{"formula": "a-InGaZnO4 (cooling rate 270 K/ps)", "case": "In atom (neighbours O at 2.03, 2.05, 2.21, 2.25 and 2.31 Å; nearest metal Ga at 2.88 Å; 2.4 Å from the defect) at an O vacancy (charge +2; the missing O was bonded to 2 In and 2 Zn; nearest metals In at 2.2 Å, In at 2.4 Å, Zn at 2.7 Å, Zn at 2.9 Å and Zn at 3.1 Å)", "xc": "HSE06 ΔSCF on r2SCAN geometries", "remark": "not checked against measurements; a learned potential made the glass; without the cell's charged background, about 0.2 eV higher per unit of positive charge", "In 3d core-level shift (CLS) from the mean In binding energy in the pristine film [eV]": 0.62}